Relaxed structures from a DFT study of one HF molecule on free-standing monolayer h-BN with a four-atom hole (one N and its three neighbours) whose 6 rim atoms each carry one H

They can include metastable forms, forms that only their symmetry keeps from distorting, and reference structures, such as a clean host or a free molecule. Many lattices were held, and may come from another functional. Learned potentials proposed many of the starting structures, and made any amorphous part.

A sheet (33 B, 1 F, 7 H and 35 N atoms), relaxed in r2SCAN+rVV10:
76
Lattice="14.9898 0 0 -7.4949 12.9816 0 0 0 14" pbc="T T F"
H 1.251 1.528 5.283
N 1.254 2.389 5.806
H 13.707 1.323 5.908
N -1.262 2.307 6.131
B -0.01 3.004 6.124
B 2.511 2.964 6.227
N 3.741 2.198 6.398
N 0.004 4.393 6.501
N 2.509 4.379 6.517
H 7.934 11.289 6.522
H 1.68 0.49 6.562
B 3.759 0.76 6.586
B 4.998 2.918 6.576
B 12.499 2.923 6.56
B 1.257 5.1 6.585
N -6.184 10.798 6.648
N 5.003 0.035 6.689
B 6.257 0.754 6.708
N 6.249 2.196 6.679
N -2.49 4.362 6.7
N 5.004 4.359 6.668
B -1.245 5.09 6.674
B 3.755 5.086 6.682
B -4.971 11.534 6.7
N -4.952 12.973 6.717
N 7.503 0.032 6.792
B 8.756 0.749 6.849
N 8.758 2.192 6.825
N 11.278 2.179 6.821
B 7.505 2.914 6.771
B 10.018 2.904 6.825
N 7.502 4.355 6.812
N 10.005 4.351 6.827
B 6.252 5.078 6.811
B 11.253 5.075 6.827
N -1.243 6.524 6.808
N 1.256 6.529 6.763
N 3.753 6.52 6.837
B 0.005 7.246 6.818
N -3.725 10.834 6.796
N -1.242 10.85 6.838
B -2.487 11.57 6.78
B 0.007 11.571 6.848
B 8.753 5.074 6.863
N -3.739 6.515 6.902
N 6.25 6.517 6.949
N 8.748 6.518 6.939
B -2.491 7.238 6.873
B 2.503 7.243 6.854
B 10.001 7.234 6.941
N -4.988 8.675 6.931
N -2.489 8.679 6.881
N 0.004 8.686 6.877
B -3.738 9.393 6.867
B -1.244 9.406 6.868
B 1.252 9.405 6.923
B 8.746 9.391 6.91
N 1.25 10.848 6.926
N 9.999 0.029 6.973
B 4.999 7.239 6.963
B 7.498 7.245 7.01
N 2.497 8.68 6.958
B 2.496 11.567 7.022
B 11.253 0.748 7.08
N 4.991 8.671 7.118
N 7.494 8.692 7.121
B 3.741 9.396 7.09
N 3.727 10.834 7.164
B 6.232 9.389 7.319
B 4.947 11.543 7.465
N 4.921 12.978 7.462
H 13.259 0.491 7.719
N 6.137 10.775 7.688
H 6.945 11.257 8.058
H 1.479 0.07 8.299
F 0.625 0.087 8.717

A sheet (33 B, 1 F, 7 H and 35 N atoms), relaxed in r2SCAN+rVV10:
76
Lattice="14.9898 0 0 -7.4949 12.9816 0 0 0 14" pbc="T T F"
H 1.271 1.323 5.608
N 1.262 2.308 5.825
H 13.706 1.259 6.023
B 0.021 2.954 6.104
B 2.519 2.921 6.179
N -1.215 2.222 6.333
N 0.008 4.366 6.342
N 2.516 4.356 6.344
N 3.743 2.172 6.394
B 1.266 5.077 6.38
B 5 2.891 6.502
B -1.241 5.061 6.533
B 3.763 5.063 6.514
N 1.259 6.507 6.505
N 5.008 0.006 6.56
N 7.505 0.004 6.604
B 3.756 0.733 6.602
B 6.255 0.726 6.562
N 6.254 2.171 6.579
B 12.503 2.885 6.625
N -2.484 4.326 6.649
N 5.009 4.336 6.554
N -1.244 6.497 6.605
N 3.758 6.499 6.635
B 0.006 7.22 6.567
B 2.508 7.219 6.609
N 0.003 8.658 6.608
B -1.246 9.379 6.643
N -1.239 10.82 6.619
B -2.485 11.543 6.647
B 0.007 11.543 6.621
B 8.752 0.721 6.713
N 8.76 2.165 6.743
B 7.506 2.888 6.684
N 7.506 4.33 6.745
B 6.255 5.054 6.716
B -2.492 7.214 6.714
N -2.492 8.653 6.713
N 2.498 8.653 6.704
B 1.252 9.377 6.657
N 1.25 10.818 6.678
B 10.016 2.877 6.797
N 10.009 4.323 6.795
B 11.255 5.049 6.765
B 8.754 5.05 6.818
N -3.737 6.489 6.803
B 5 7.211 6.821
B -3.739 9.373 6.8
N -3.719 10.811 6.758
B 2.488 11.532 6.844
N 2.496 12.977 6.848
N 11.28 2.147 6.854
N 6.252 6.492 6.858
N 8.75 6.494 6.908
B 10.002 7.213 6.897
N -4.988 8.653 6.935
B 3.734 9.361 6.91
N -6.175 10.803 6.947
H 7.954 11.317 6.854
B -4.956 11.537 6.867
N -4.926 12.964 6.875
B 7.496 7.221 6.982
N 4.984 8.64 6.997
B 8.748 9.378 7.031
N 3.712 10.795 7.02
B 11.228 0.705 7.079
H 1.742 0.466 7.194
N 7.488 8.662 7.165
B 6.208 9.344 7.318
B 4.894 11.485 7.462
N 4.855 12.916 7.533
H -0.439 1.623 7.742
N 6.067 10.71 7.753
H 13.156 0.391 7.931
H 6.84 11.168 8.211
F -0.011 1.043 8.392
